1. HfTiB2 (space group P21/m): DFT-LDA N(E) within ~0.2 eV of E$_F$ 0.517 states/eV per atom, G$_{VRH}$ 185.4 GPa, aggregate Young's modulus Y (VRH) 435.3 GPa, ν$_H$ 0.174, polycrystalline longitudinal sound velocity 7.194 km/s, polycrystalline transverse sound velocity 4.520 km/s
2. Pb2SnHgTe4 (space group I4/mmm): r2SCAN meta-GGA (remark: doubtful: it includes the strain energy of another functional's geometry) formation energy -0.30 eV atom⁻¹
3. MnMoCN (space group P-6m2), +1.12% shear strain between [0001] and [1-100]: SevenNet-0 (machine-learned potential) strain-induced change in total energy -2.546 meV/atom, shear component of the stress tensor 0.431 GPa
4. AgAl$_3$ (space group P4/mmm): PET-OMat-S (machine-learned potential) average volume per atom 16.7 Å³/atom
5. SnSi6Ge7 (space group R3), +1.6% biaxial strain in the (0001) plane, other dimensions held: DFT (PBEsol) hole effective mass m$_h$* harmonically averaged over directions 0.111 m_e, avg. in-plane stress (+ = tension) 2.893 GPa
6. MnFePt$_2$ (space group I-4m2): PET-OMat-S (machine-learned potential) (remark: not the ground state) softest optical mode frequency at q = 0 (negative if unstable) 144.5 1/cm
7. KNaGeAs$_2$ (space group Ima2), -1.5% isotropic strain within the (001) plane: HSE06@PBE computed E$_g$ (direct) 1.360 eV
8. Cu$_8$ZnCdO$_{10}$ (space group R-3m): WC computed band gap E$_g$ 0.00 eV
9. AgCo (space group P-6m2): DFT (PBEsol) formation energy 0.46 eV atom⁻¹
10. SnSi$_4$C$_7$ (space group P-6): PBE+D3 (remark: doubtful: the gap is so narrow that the bands may be inverted) hole effective mass m$_h$* harmonically averaged over directions 0.114 m_e
11. H$_2$Sb$_2$ZrO$_6$ (space group P-3m1): LDA+U average electron effective mass 0.62 m_e
12. TaWCN (space group P3m1): SevenNet-0 (machine-learned potential) (remark: without LO-TO splitting) ω$_{max}$(Γ) 737 1/cm
13. ScIn$_2$GaO$_6$ (space group R3), ε_[11-20] = -0.8%, uniaxial: MACE-MPA-0+D3(BJ) (machine-learned potential) strain-induced change in total energy 0.460 meV/atom, σ (uniaxial, tension positive) -1.548 GPa
14. Hf$_2$ZrTiO$_8$ (space group I-42m): HSEsol computed band gap E$_g$ 5.03 eV
15. HCoSe2 (space group Cmcm): TPSS (remark: doubtful: it includes the strain energy of another functional's geometry) formation energy -0.06 eV atom⁻¹
16. HfZr$_2$TiS$_8$ (space group Pmm2): DFT (PBEsol) average volume per atom 18.8 Å³/atom
17. RhSb3 (space group Im-3), on the lattice of CoSb3: r2SCAN meta-GGA avg. NN distance r$_{NN}$ 2.555 Å, mean Rh-site bond distance (CN = 6) 2.555 Å
18. α′-Ag$_3$In, +1% isotropic strain within the (110) plane: DFT (PBEsol) N(E) within ~0.2 eV of E$_F$ 0.290 states/eV per atom, mean carrier speed at the Fermi energy 12.33 10⁵ m/s, strain-induced change in total energy 1.869 meV/atom, avg. in-plane stress (+ = tension) 1.648 GPa
19. ScIn$_3$N$_4$ (space group Pm-3m): DFT (PBEsol) K$_0$ 173 GPa
20. Cd$_5$S$_3$Se$_2$ (space group Cm): DFT (PBEsol) computed band gap E$_g$ 0.72 eV
21. Ru4GeSi3 (space group R3), +3.6% biaxial strain in the (11-20) plane: optB88-vdW strain-induced change in total energy 36.32 meV/atom, avg. in-plane stress (+ = tension) 11.01 GPa
22. NaLiO$_8$Cl$_2$ (space group Amm2), -2.4% isotropic strain within the (100) plane: PET-OMat-S (machine-learned potential) strain-induced change in total energy 2.428 meV/atom, avg. in-plane stress (+ = tension) -1.313 GPa
23. CuAu-ordered Ga$_2$AsSb: DFT (PBE) average volume per atom 26.9 Å³/atom
24. Pb$_2$TiSnO$_6$ (space group P4/mmm), P = 5 GPa: DFT (PBEsol) (remark: doubtful) average electron effective mass 0.69 m_e
25. BePO$_3$, two-dimensional (2D) nanosheet: DFT (PBEsol) avg. NN distance r$_{NN}$ 1.636 Å, thickness d from the bottommost to the topmost atom 2.381 Å, unit-cell parameter a 4.586 Å, mean first-shell distance ⟨R⟩ for the O site 1.563 Å
26. CaPtGa (space group Pnma), ε_[100] = -1%, uniaxial: PET-OMat-S (machine-learned potential) strain-induced change in total energy 0.462 meV/atom, σ (uniaxial, tension positive) -0.704 GPa
27. MgLa$_2$TiO$_6$ (space group P4/mmm): DFT (PBEsol) unit-cell parameter a 3.882 Å, unit-cell parameter c 7.832 Å, crystal density 6.275 g/cm^3, avg. NN distance r$_{NN}$ 2.065 Å
28. WMoCo$_6$ (space group P-6m2), ε_[11-20] = +3%, uniaxial: EAM (force field) average volume per atom 12.3 Å³/atom
29. TiCoNi$_2$Al$_2$ (space group Amm2), ε_[010] = +1.6%, uniaxial: r2SCAN meta-GGA unit-cell parameter a 4.069 Å, unit-cell parameter b 4.114 Å, unit-cell parameter c 8.890 Å, crystal density 6.207 g/cm^3, avg. NN distance r$_{NN}$ 2.421 Å, shortest bond length from Ti to its first coordination sphere 2.472 Å
30. Al$_4$P$_3$As (space group R3m), +6.75% [1-100]/[0001] shear strain: DFT (PBE) computed band gap E$_g$ 1.14 eV
31. Nb$_5$C$_2$N$_3$ (space group R-3m): SevenNet-l3i5 (machine-learned potential) average volume per atom 11.2 Å³/atom
32. TaTi$_2$PdSi$_4$ (space group Pmmm): TPSS N(E) within ~0.2 eV of E$_F$ 0.685 states/eV per atom